Task: estimate the r²SCAN+rVV10 result for CoIrTi4 (P4/mmm, tetragonal) (remark: doubtful: it includes the strain energy of another functional's geometry).
Answer: energy of formation -0.52 eV per atom

Task: estimate the HISS result for a BrK3O(100) slab (P4/mbm, tetragonal) (10.9-Å-thick slab).
Answer: calculated band gap 2.03 eV

Task: estimate the PET-MAD-S 1.6 (machine-learned potential) result for FGeSr (R-3m, rhombohedral).
Answer: shear modulus (Hill average) 36.54 GPa, Young's modulus (Hill average) 91.15 GPa, elastic constant C11 110.1 GPa, elastic constant C12 37.23 GPa, elastic constant C13 35.61 GPa and elastic constant C33 104.3 GPa

Task: estimate the PET-MAD-S 1.6 (machine-learned potential) result for a neutral Hf-site vacancy (site 1 of 2) in Hf3Ru4Zr (Pmmm, orthorhombic) (32-atom host supercell, chemical potentials taken from the elemental phases).
Answer: defect formation energy 4.02 eV